DFT results

formula & symmetry & theory & magnetization M [μB per atom] \\
\hline
rubidium hexafluoroantimonate & Fm$\bar{3}$m & DFT-PBE & 0.00 \\